Computed values

1. amorphous phase of InGaZnO4 (270 K/ps quench), Ga atom (bonded to 4 O; 3.78 Å from the defect) at an O vacancy holding one H (charge +1; as H on metal; the missing O was bonded to 2 In and 1 Ga; nearest metals Ga at 1.9 Å, In at 2.1 Å, In at 2.5 Å, Ga at 3.5 Å and In at 3.5 Å): r2SCAN (remark: such values missed their lab check; a learned potential made the glass) quadrupole interaction constant C_Q of the ⁷¹Ga nucleus 23.6 MHz, EFG asymmetry parameter η 0.56